AlMe2Cl adsorbed on bare amorphous InGaZnO4, adsorbed without dissociation, 0.86/nm² by ωB97M-V//r²SCAN+rVV10 (remark: not checked against measurements; one small patch, and a learned potential made the glass; counts from the monomer, though the vapour can be largely dimers; at best metastable, as a reacted form is lower in r2SCAN+rVV10) => ΔE_ads (negative means binding) -3.05 eV
Hf0.5Zr0.5O2:Y (Pca2₁, 6.25% cation-site substitution, 1.56% of O sites vacant for charge balance), (001) film, -2% biaxial strain, Hf15Zr15Y2O63 SQS cell, homogeneous polarization switching via the tetragonal phase by r2SCAN meta-GGA (remark: the same calculation in r2SCAN+rVV10 missed its lab check; real films switch at far lower fields) => intrinsic Ec from the steepest slope of the path (forward) 10.6 MV/cm, intrinsic switching field from the maximum slope of the energy path, backward 7.5 MV/cm
uncovered Rh(111) surface, reaction C5H5* + H* → CpH (ligand's removal by adsorbed hydrogen; following CpH → C5H5* + H*), 0.99 nm² supercell by RPBE//r²SCAN+rVV10 (remark: not checked against measurements; its electronic state is in doubt; r2SCAN+rVV10's magnetism here may be an artefact) => barrier height 0.86 eV, reverse barrier from the adsorbed products 0.31 eV, overall barrier height, largest energy difference between any state and a later, higher one, counting desorption 1.27 eV
bare Ru(0001) slab, reaction Ru(EtCp)2 → C14H17Ru* + H* (by C-H scission; Ru(EtCp)2 = bis(ethylcyclopentadienyl)ruthenium) at a full inhibitor layer of acetylacetone (enol) (bound by Hacac → C5H7O2* + ½ H2; 2.5 per nm²), less one molecule per cell,, at a gas pressure of 10 Pa, in a 1.57 nm² simulation cell by transition-state theory on rev-vdW-DF2//r²SCAN+rVV10 (remark: not checked against measurements; with estimated vibrations) => Arrhenius activation energy for reaction from the adsorbed state (250 °C) 0.47 eV, log10 of the rate constant from the adsorbed state in s⁻¹ at 250 °C 8.3, base-10 logarithm of the reverse rate coefficient in s⁻¹ at 250 °C 7.5, log10 of the reaction probability at 250 °C -2.1
P21/c HfO2 with 18.8% of the cations replaced by Ti, stress-free, Hf26Ti6O64 SQS supercell, one configuration by HSE06 on r²SCAN+rVV10 geometries (remark: not checked against measurements) => energy relative to the polar orthorhombic Pca2_1 phase -84.1 meV per formula unit
gas-phase dissociation GaCl2(NEt2)⁻ → GaCl2⁻ + NEt2 by ωB97M-V//ωB97X-D3(BJ) (remark: not checked against measurements) => 0 K dissociation energy 1.17 eV
monoclinic β-Ga2O3 (C2/m) with 8.33% of the Ga atoms replaced by Si (3.2×10²¹ cm⁻³), charge-neutral periodic doping, site bonded to 4 oxygen atoms, cell fixed to the undoped r2SCAN lattice, no spin-orbit interaction by TASK on r²SCAN geometries (remark: the same calculation in HSE06 missed its lab check) => theoretical energy gap change of the dopant-free host with an equal number of excess electrons in a homogeneous neutralizing background -0.112 eV, upward shift of the absorption onset energy (pristine host, same electron density, uniform neutralising background) 1.733 eV, conductivity effective mass of the undoped host with an equal electron concentration in jellium 0.593 mₑ, unscreened ħω_p (undoped host, same electron count, jellium background) 2.72 eV
α-cristobalite SiO2(101) with 4.9 single silanols per nm², reaction O-Hf(MeCp)2(OMe)* + H2O + H2O → O-Hf(MeCp)2(OH)* + MeOH + H2O (co-reactant's ligand exchange; following O-H* + Hf(MeCp)2Me(OMe) → O-Hf(MeCp)2(OMe)* + CH4; the grafted Hf is bonded to one O of the surface), 1.63 nm² cell by r²SCAN+rVV10 (remark: not checked against measurements) => co-adsorption energy of the two molecules in the initial state, with negative values meaning binding -1.26 eV, E(separated products) − E(separated reactants) 0.34 eV, energy of the separated products relative to the separated reactants, at the best site found -0.07 eV, E_rxn with the gaseous product still adsorbed, relative to the separated reactants -0.55 eV, energy cost of releasing both volatile products from the surface into the gas phase 0.89 eV